Formula; Symmetry; Functional; Result
triclinic ClF2; P-1, no. 2; HSE; theoretical lowest direct bandgap 4.35 eV
ZrTi2CuN; Cmcm; r²SCAN; formation energy -0.92 eV per atom
tetragonal GeSi2O6; I-42d, no. 122; G0W0 with the Bethe-Salpeter equation (from r2SCAN); "theoretical E_g^opt (G0W0+BSE) 7.63 eV; energy of the lowest-lying direct excitonic state at the G₀W₀+BSE level 7.63 eV; theoretical exciton binding energy included in the optical gap 1.39 eV"
monoclinic SrAlTaO5; C2/c, no. 15; HSE; average volume per atom 13.3 A^3/atom